formula & symmetry & case & theory & result \\
\hline
PbSiC2 & P3m1 & fixed SnSiC2 cell & PBE & electron effective mass m* 0.44 m_0 \\
TaNb2C3 & P-6m2 & - & PBE & atomic volume 13.3 Å^3/atom \\
TaRuRhCo & Pmmm & P = 7.5 GPa & PBE & unit-cell parameter a 3.745 Å; lattice parameter b 3.783 Å; cell parameter along the c axis 3.824 Å; theoretical density 13.60 g cm⁻³; mean nearest-neighbor separation 2.662 Å \\
ordered CdSe0.5Te0.5 & P3m1 & -1.6% equibiaxial strain in (0001) & PBEsol & ε_⊥ (normal to the (0001) plane) 1.357 % \\